Relaxed structures from a DFT study of Ti on Ge's site at the Lomer edge dislocation in Ge (Fd-3m)

They can include metastable forms and reference structures, such as a clean host or a free molecule. Learned potentials proposed many of the starting structures, and made any amorphous part.

The defect in the dipole's cell (Ge559Ti), relaxed in r2SCAN:
560
Lattice="19.962 -20.1924 -2.0262 19.9653 20.1924 1.9898 0 0 16.0607" pbc="T T T"
Ge 27.934 -0.624 -0.073
Ge 20.034 -18.032 -0.018
Ge 22.143 -16.59 -0.021
Ge 18.151 -16.549 -0.018
Ge 20.483 -12.269 -0.019
Ge 24.496 -12.269 -0.024
Ge 16.58 -12.208 -0.014
Ge 12.646 -12.092 -0.012
Ge 14.651 -10.767 -0.014
Ge 18.554 -10.789 -0.016
Ge 22.494 -10.818 -0.022
Ge 26.566 -10.847 -0.026
Ge 8.647 -6.773 -0.008
Ge 12.637 -6.778 -0.012
Ge 16.519 -6.605 -0.014
Ge 20.4 -6.48 -0.019
Ge 24.432 -6.446 -0.023
Ge 28.563 -6.309 -0.028
Ge 32.669 -6.312 -0.031
Ge 10.643 -5.474 -0.01
Ge 6.784 -5.264 -0.008
Ge 14.503 -5.269 -0.012
Ge 18.357 -5.051 -0.016
Ge 22.344 -5.021 -0.017
Ge 26.408 -4.954 -0.024
Ge 34.821 -4.955 -0.032
Ge 30.619 -4.784 -0.032
Ge 9.402 -1.307 -0.009
Ge 11.897 -1.309 -0.01
Ge 5.636 -0.82 -0.004
Ge 15.667 -0.816 -0.014
Ge 1.604 -0.744 -0.002
Ge 19.718 -0.726 -0.007
Ge 37.491 -0.69 -0.036
Ge 23.8 -0.601 0.016
Ge 33.386 -0.552 -0.032
Ge 19.681 -19.442 1.99
Ge 22.327 -15.155 1.987
Ge 18.344 -15.131 1.989
Ge 20.385 -13.698 1.987
Ge 24.419 -13.737 1.984
Ge 16.506 -13.58 1.992
Ge 10.632 -9.443 1.993
Ge 14.657 -9.425 1.993
Ge 18.559 -9.392 1.991
Ge 22.498 -9.364 1.985
Ge 26.57 -9.342 1.982
Ge 30.61 -9.336 1.979
Ge 8.627 -8.106 1.998
Ge 12.645 -8.113 1.994
Ge 16.583 -7.978 1.993
Ge 20.489 -7.911 1.989
Ge 24.502 -7.915 1.984
Ge 28.585 -7.827 1.981
Ge 10.647 -4.172 1.997
Ge 6.873 -3.902 1.999
Ge 14.423 -3.904 1.995
Ge 18.18 -3.632 1.99
Ge 22.17 -3.58 1.986
Ge 26.291 -3.49 1.983
Ge 34.953 -3.493 1.976
Ge 30.629 -3.255 1.98
Ge 8.876 -2.596 1.998
Ge 12.42 -2.599 1.997
Ge 5.194 -2.218 2.003
Ge 16.102 -2.218 1.992
Ge 20.061 -2.147 1.99
Ge 24.095 -2.093 1.987
Ge 37.149 -2.108 1.972
Ge 28.278 -1.989 1.983
Ge 32.983 -1.969 1.976
Ti 24.668 1.698 1.981
Ge 8.272 1.973 2.002
Ge 13.023 1.974 1.995
Ge 4.099 2.115 2.005
Ge 17.206 2.121 1.991
Ge 21.268 2.25 1.989
Ge 36.036 2.225 1.974
Ge 28.724 2.57 1.98
Ge 32.336 2.619 1.979
Ge 10.644 3.24 1.998
Ge 6.298 3.497 2.001
Ge 14.994 3.499 1.994
Ge 26.483 3.54 1.982
Ge 19.108 3.633 1.991
Ge 23.159 3.788 1.985
Ge 34.352 3.908 1.976
Ge 30.515 4.147 1.979
Ge 8.618 7.828 1.999
Ge 12.67 7.828 1.996
Ge 16.75 7.927 1.993
Ge 20.756 7.937 1.988
Ge 24.661 7.967 1.984
Ge 28.573 8.07 1.982
Ge 10.644 9.335 1.998
Ge 14.681 9.347 1.995
Ge 18.748 9.382 1.992
Ge 22.697 9.4 1.985
Ge 26.584 9.416 1.983
Ge 30.586 9.405 1.98
Ge 24.738 13.585 1.984
Ge 16.832 13.743 1.993
Ge 20.863 13.703 1.989
Ge 22.901 15.136 1.987
Ge 18.922 15.162 1.99
Ge 26.676 5.135 3.897
Ge 20.044 -18.033 3.997
Ge 22.149 -16.589 3.994
Ge 18.165 -16.548 3.997
Ge 20.483 -12.269 3.995
Ge 24.496 -12.269 3.991
Ge 16.58 -12.209 3.999
Ge 12.644 -12.096 3.996
Ge 14.649 -10.769 3.998
Ge 18.554 -10.789 3.998
Ge 22.494 -10.818 3.992
Ge 26.566 -10.847 3.989
Ge 8.647 -6.775 4.005
Ge 12.637 -6.779 4.001
Ge 16.519 -6.605 4
Ge 20.4 -6.48 3.995
Ge 24.432 -6.446 3.991
Ge 28.563 -6.309 3.989
Ge 32.669 -6.312 3.987
Ge 10.643 -5.475 4.004
Ge 6.785 -5.264 4.006
Ge 14.503 -5.269 4.002
Ge 18.357 -5.052 3.997
Ge 22.344 -5.021 3.99
Ge 26.408 -4.954 3.99
Ge 34.821 -4.954 3.984
Ge 30.619 -4.784 3.991
Ge 9.402 -1.308 4.006
Ge 11.896 -1.309 4.004
Ge 5.636 -0.821 4.011
Ge 15.665 -0.818 3.999
Ge 1.604 -0.744 4.013
Ge 19.716 -0.727 3.988
Ge 37.491 -0.689 3.979
Ge 23.796 -0.602 3.958
Ge 27.932 -0.623 4.039
Ge 33.385 -0.552 3.984
Ge 7.865 0.556 4.009
Ge 13.431 0.557 4.002
Ge 3.76 0.696 4.013
Ge 17.544 0.702 3.997
Ge 21.589 0.795 3.977
Ge 25.836 0.843 4.038
Ge 35.613 0.824 3.982
Ge 29.378 1.307 3.979
Ge 31.86 1.319 3.986
Ge 10.643 4.776 4.005
Ge 6.431 4.96 4.009
Ge 14.852 4.961 4.002
Ge 18.911 5.052 4.004
Ge 22.853 5.113 4.01
Ge 34.458 5.268 3.983
Ge 30.581 5.463 3.978
Ge 8.59 6.309 4.007
Ge 12.693 6.309 4.004
Ge 16.818 6.461 4.001
Ge 20.828 6.532 4.013
Ge 24.738 6.597 3.995
Ge 28.538 6.691 3.956
Ge 32.582 6.763 3.979
Ge 14.687 10.85 4.003
Ge 18.754 10.831 4.001
Ge 22.695 10.795 3.992
Ge 26.59 10.762 3.987
Ge 24.668 12.213 3.991
Ge 16.753 12.278 4.001
Ge 20.767 12.276 3.996
Ge 12.674 12.364 4.005
Ge 19.103 16.596 3.998
Ge 23.086 16.554 3.995
Ge 21.208 18.04 3.995
Ge 19.683 -19.442 6.005
Ge 22.331 -15.155 6.002
Ge 18.351 -15.129 6.005
Ge 20.39 -13.695 6.003
Ge 24.421 -13.736 5.999
Ge 16.515 -13.577 6.009
Ge 10.628 -9.452 5.998
Ge 14.655 -9.428 6.006
Ge 18.558 -9.393 6.005
Ge 22.497 -9.365 6
Ge 26.569 -9.342 5.997
Ge 30.61 -9.336 5.995
Ge 8.631 -8.105 6.013
Ge 12.641 -8.119 6.003
Ge 16.581 -7.979 6.006
Ge 20.488 -7.912 6.001
Ge 24.5 -7.916 5.998
Ge 28.584 -7.828 5.996
Ge 10.648 -4.174 6.012
Ge 6.874 -3.904 6.014
Ge 14.421 -3.909 6.011
Ge 18.182 -3.628 6.001
Ge 22.18 -3.563 5.981
Ge 26.287 -3.489 5.996
Ge 34.954 -3.491 5.992
Ge 30.638 -3.265 6.009
Ge 8.876 -2.598 6.013
Ge 12.42 -2.6 6.012
Ge 5.195 -2.219 6.018
Ge 16.099 -2.22 6.007
Ge 20.062 -2.138 5.998
Ge 24.101 -2.06 5.985
Ge 37.151 -2.108 5.987
Ge 28.295 -2.017 6.038
Ge 32.986 -1.968 5.993
Ge 8.274 1.972 6.017
Ge 13.018 1.972 6.009
Ge 4.103 2.114 6.02
Ge 17.189 2.116 6.006
Ge 21.214 2.172 6.006
Ge 25.168 2.207 6.025
Ge 36.057 2.223 5.989
Ge 28.826 2.592 5.988
Ge 32.378 2.605 5.996
Ge 10.643 3.24 6.013
Ge 6.301 3.497 6.016
Ge 14.987 3.497 6.009
Ge 19.101 3.609 6.006
Ge 23.091 3.653 5.99
Ge 26.827 3.909 5.989
Ge 34.38 3.91 5.993
Ge 30.597 4.17 5.991
Ge 8.618 7.828 6.014
Ge 12.671 7.828 6.012
Ge 16.752 7.926 6.01
Ge 20.753 7.944 6.016
Ge 24.671 7.98 5.995
Ge 28.562 8.053 5.964
Ge 10.644 9.335 6.013
Ge 14.682 9.346 6.011
Ge 18.745 9.387 6.014
Ge 22.697 9.401 5.999
Ge 26.591 9.424 5.996
Ge 30.578 9.393 5.977
Ge 24.739 13.584 5.998
Ge 16.832 13.743 6.01
Ge 20.863 13.703 6.004
Ge 22.902 15.136 6.002
Ge 18.923 15.162 6.006
Ge 20.045 -18.033 8.012
Ge 22.15 -16.589 8.009
Ge 18.168 -16.547 8.013
Ge 20.486 -12.267 8.012
Ge 24.497 -12.268 8.007
Ge 16.586 -12.204 8.017
Ge 12.652 -12.09 8.019
Ge 14.656 -10.764 8.017
Ge 18.559 -10.784 8.016
Ge 22.496 -10.816 8.008
Ge 26.567 -10.847 8.005
Ge 8.65 -6.776 8.022
Ge 12.63 -6.791 8.018
Ge 16.519 -6.606 8.014
Ge 20.402 -6.474 8.002
Ge 24.427 -6.449 8.005
Ge 28.56 -6.308 8.003
Ge 32.67 -6.317 8.006
Ge 10.645 -5.476 8.02
Ge 6.786 -5.266 8.022
Ge 14.498 -5.278 8.017
Ge 18.355 -5.05 8.009
Ge 22.347 -5.011 7.996
Ge 26.398 -4.955 8.005
Ge 34.82 -4.953 7.999
Ge 30.622 -4.792 8.012
Ge 9.4 -1.31 8.021
Ge 11.893 -1.312 8.02
Ge 5.637 -0.821 8.026
Ge 15.654 -0.822 8.014
Ge 1.605 -0.744 8.028
Ge 19.691 -0.74 8.012
Ge 23.728 -0.683 8.016
Ge 37.493 -0.689 7.995
Ge 27.847 -0.561 8.011
Ge 33.39 -0.55 8
Ge 7.865 0.556 8.024
Ge 13.425 0.556 8.017
Ge 3.761 0.696 8.028
Ge 17.53 0.696 8.013
Ge 21.57 0.758 8.01
Ge 25.609 0.819 8.028
Ge 35.617 0.827 7.997
Ge 29.365 1.316 8.001
Ge 31.856 1.315 8.002
Ge 10.645 4.776 8.021
Ge 6.433 4.96 8.024
Ge 14.857 4.959 8.017
Ge 18.921 5.041 8.013
Ge 22.905 5.064 8.005
Ge 26.744 5.263 8.003
Ge 34.469 5.271 8
Ge 30.604 5.472 7.999
Ge 8.592 6.309 8.022
Ge 12.696 6.308 8.019
Ge 16.828 6.456 8.016
Ge 20.861 6.499 8.01
Ge 24.739 6.615 8.005
Ge 28.606 6.769 8.001
Ge 32.6 6.772 7.999
Ge 14.688 10.849 8.019
Ge 18.753 10.833 8.02
Ge 22.698 10.796 8.006
Ge 26.595 10.764 8.004
Ge 24.671 12.213 8.005
Ge 16.752 12.28 8.019
Ge 20.768 12.276 8.011
Ge 12.675 12.363 8.021
Ge 19.104 16.596 8.013
Ge 23.087 16.554 8.01
Ge 21.209 18.04 8.01
Ge 19.683 -19.442 10.02
Ge 22.33 -15.155 10.018
Ge 18.351 -15.129 10.021
Ge 20.39 -13.695 10.019
Ge 24.421 -13.736 10.014
Ge 16.515 -13.577 10.024
Ge 10.629 -9.451 10.043
Ge 14.657 -9.426 10.027
Ge 18.564 -9.384 10.023
Ge 22.496 -9.362 10.016
Ge 26.568 -9.342 10.012
Ge 30.609 -9.336 10.009
Ge 8.632 -8.105 10.031
Ge 12.643 -8.118 10.034
Ge 16.584 -7.975 10.025
Ge 20.495 -7.897 10.019
Ge 24.499 -7.915 10.014
Ge 28.581 -7.827 10.011
Ge 10.646 -4.175 10.028
Ge 6.873 -3.904 10.03
Ge 14.417 -3.91 10.024
Ge 18.173 -3.636 10.02
Ge 22.155 -3.597 10.017
Ge 26.274 -3.494 10.013
Ge 34.954 -3.492 10.006
Ge 30.62 -3.245 10.01
Ge 8.874 -2.598 10.028
Ge 12.418 -2.601 10.028
Ge 5.195 -2.219 10.033
Ge 16.095 -2.222 10.021
Ge 20.05 -2.149 10.02
Ge 24.073 -2.117 10.017
Ge 37.151 -2.108 10.002
Ge 28.249 -1.976 10.013
Ge 32.983 -1.968 10.006
Ge 8.274 1.972 10.032
Ge 13.017 1.971 10.024
Ge 4.104 2.114 10.036
Ge 17.187 2.114 10.021
Ge 21.207 2.165 10.018
Ge 25.158 2.228 10.015
Ge 36.06 2.224 10.004
Ge 28.834 2.599 10.01
Ge 32.38 2.603 10.009
Ge 10.644 3.24 10.028
Ge 6.302 3.497 10.031
Ge 14.987 3.496 10.025
Ge 19.1 3.607 10.021
Ge 23.083 3.65 10.017
Ge 26.834 3.907 10.012
Ge 34.382 3.909 10.008
Ge 30.605 4.175 10.01
Ge 8.619 7.828 10.03
Ge 12.672 7.827 10.027
Ge 16.756 7.922 10.023
Ge 20.769 7.924 10.018
Ge 24.669 7.983 10.014
Ge 28.592 8.099 10.012
Ge 10.645 9.334 10.028
Ge 14.686 9.343 10.025
Ge 18.756 9.374 10.022
Ge 22.697 9.403 10.015
Ge 26.593 9.428 10.013
Ge 30.603 9.424 10.01
Ge 24.74 13.583 10.014
Ge 16.83 13.748 10.024
Ge 20.865 13.703 10.019
Ge 22.904 15.135 10.017
Ge 18.924 15.162 10.02
Ge 20.044 -18.033 12.028
Ge 22.149 -16.589 12.024
Ge 18.166 -16.548 12.028
Ge 20.483 -12.268 12.027
Ge 24.495 -12.269 12.022
Ge 16.581 -12.206 12.031
Ge 12.644 -12.096 12.04
Ge 14.649 -10.768 12.035
Ge 18.556 -10.785 12.029
Ge 22.494 -10.817 12.024
Ge 26.566 -10.847 12.02
Ge 8.647 -6.775 12.04
Ge 12.637 -6.778 12.037
Ge 16.521 -6.603 12.034
Ge 20.403 -6.473 12.035
Ge 24.427 -6.448 12.023
Ge 28.56 -6.308 12.019
Ge 32.671 -6.317 12.011
Ge 10.643 -5.475 12.037
Ge 6.785 -5.264 12.038
Ge 14.503 -5.269 12.035
Ge 18.358 -5.047 12.033
Ge 22.348 -5.01 12.039
Ge 26.399 -4.955 12.021
Ge 34.822 -4.956 12.012
Ge 30.623 -4.792 12.007
Ge 9.4 -1.31 12.036
Ge 11.893 -1.311 12.035
Ge 5.637 -0.821 12.041
Ge 15.654 -0.822 12.029
Ge 1.605 -0.744 12.043
Ge 19.691 -0.741 12.029
Ge 23.728 -0.682 12.017
Ge 37.493 -0.69 12.01
Ge 27.848 -0.561 12.015
Ge 33.39 -0.55 12.012
Ge 7.865 0.556 12.039
Ge 13.425 0.556 12.032
Ge 3.761 0.696 12.043
Ge 17.53 0.696 12.028
Ge 21.57 0.758 12.025
Ge 25.609 0.819 12.002
Ge 35.617 0.826 12.011
Ge 29.365 1.316 12.019
Ge 31.856 1.315 12.017
Ge 10.645 4.776 12.036
Ge 6.433 4.96 12.039
Ge 14.857 4.959 12.032
Ge 18.921 5.041 12.027
Ge 22.905 5.064 12.028
Ge 26.744 5.264 12.022
Ge 34.469 5.27 12.015
Ge 30.604 5.471 12.021
Ge 8.592 6.309 12.037
Ge 12.696 6.308 12.035
Ge 16.828 6.456 12.031
Ge 20.862 6.499 12.028
Ge 24.739 6.615 12.022
Ge 28.606 6.769 12.023
Ge 32.6 6.772 12.017
Ge 14.69 10.845 12.032
Ge 18.753 10.833 12.024
Ge 22.699 10.796 12.025
Ge 26.595 10.765 12.023
Ge 24.671 12.213 12.023
Ge 16.753 12.279 12.027
Ge 20.769 12.276 12.026
Ge 12.678 12.356 12.034
Ge 19.104 16.596 12.028
Ge 23.086 16.553 12.025
Ge 21.209 18.04 12.025
Ge 19.681 -19.442 14.035
Ge 22.327 -15.155 14.033
Ge 18.344 -15.13 14.037
Ge 20.385 -13.697 14.034
Ge 24.419 -13.737 14.029
Ge 16.507 -13.578 14.039
Ge 10.632 -9.443 14.048
Ge 14.656 -9.425 14.041
Ge 18.558 -9.392 14.038
Ge 22.497 -9.364 14.032
Ge 26.569 -9.342 14.028
Ge 30.609 -9.336 14.024
Ge 8.627 -8.107 14.047
Ge 12.645 -8.113 14.043
Ge 16.582 -7.978 14.04
Ge 20.488 -7.911 14.037
Ge 24.5 -7.916 14.03
Ge 28.584 -7.828 14.026
Ge 10.647 -4.172 14.044
Ge 6.873 -3.902 14.046
Ge 14.423 -3.904 14.043
Ge 18.183 -3.627 14.041
Ge 26.288 -3.489 14.03
Ge 34.955 -3.494 14.02
Ge 30.639 -3.265 14.01
Ge 8.875 -2.597 14.044
Ge 12.42 -2.599 14.043
Ge 5.194 -2.218 14.049
Ge 16.101 -2.217 14.039
Ge 20.063 -2.137 14.043
Ge 24.102 -2.06 14.049
Ge 37.151 -2.108 14.017
Ge 28.296 -2.017 13.988
Ge 32.986 -1.969 14.018
Ge 8.273 1.972 14.047
Ge 13.018 1.971 14.04
Ge 17.19 2.116 14.036
Ge 21.214 2.173 14.03
Ge 25.169 2.207 14.005
Ge 36.057 2.223 14.02
Ge 28.827 2.591 14.032
Ge 32.379 2.605 14.023
Ge 10.644 3.24 14.044
Ge 6.301 3.497 14.047
Ge 14.988 3.497 14.041
Ge 19.101 3.609 14.036
Ge 23.091 3.653 14.045
Ge 26.828 3.909 14.035
Ge 34.38 3.91 14.023
Ge 30.597 4.169 14.029
Ge 8.618 7.828 14.045
Ge 12.67 7.828 14.042
Ge 16.752 7.925 14.037
Ge 20.752 7.945 14.02
Ge 24.671 7.979 14.034
Ge 10.644 9.335 14.043
Ge 14.683 9.344 14.04
Ge 18.744 9.387 14.029
Ge 22.697 9.4 14.032
Ge 26.591 9.425 14.031
Ge 30.578 9.393 14.043
Ge 24.739 13.584 14.03
Ge 16.832 13.743 14.037
Ge 20.863 13.703 14.035
Ge 22.902 15.136 14.032
Ge 18.923 15.162 14.035
Ge 22.18 -3.562 14.053
Ge 4.103 2.114 14.051
Ge 28.561 8.053 14.06
Ge 13.432 0.558 16.048
Ge 17.546 0.703 16.045
Ge 25.841 0.843 15.99
Ge 35.613 0.824 16.026
Ge 29.379 1.306 16.041
Ge 31.86 1.319 16.032
Ge 14.851 4.961 16.047
Ge 18.909 5.052 16.037
Ge 22.851 5.115 16.022
Ge 34.459 5.27 16.032
Ge 30.581 5.462 16.042
Ge 12.692 6.309 16.049
Ge 16.817 6.461 16.046
Ge 20.827 6.533 16.024
Ge 24.739 6.597 16.033
Ge 32.582 6.763 16.036
Ge 14.687 10.849 16.047
Ge 18.754 10.83 16.043
Ge 22.695 10.796 16.039
Ge 26.59 10.762 16.04
Ge 24.668 12.213 16.037
Ge 16.753 12.278 16.045
Ge 20.767 12.276 16.041
Ge 12.674 12.363 16.048
Ge 19.104 16.595 16.044
Ge 23.086 16.554 16.041
Ge 21.208 18.04 16.041
Ge 7.865 0.556 16.055
Ge 3.76 0.696 16.058
Ge 21.592 0.797 16.06
Ge 10.642 4.776 16.052
Ge 6.431 4.96 16.055
Ge 26.676 5.134 16.127
Ge 8.589 6.308 16.052
Ge 28.538 6.69 16.069
